Computed values

[r2SCAN meta-GGA] melt-quenched amorphous InGaZnO₄ (quench rate 270 K/ps), In atom (bonded to 5 O; to 6 O without the defect; 2.50 Å from the defect) at an O vacancy holding one H (charge +1; as H on metal; the missing O was bonded to 2 In and 1 Ga; nearest metals Ga at 1.9 Å, In at 2.1 Å, In at 2.5 Å, Ga at 3.5 Å and In at 3.5 Å) (remark: such values missed their lab check, which had only other elements; a learned potential made the glass): quadrupole coupling C_Q of ¹¹⁵In = 281 MHz, field-gradient asymmetry η = 0.50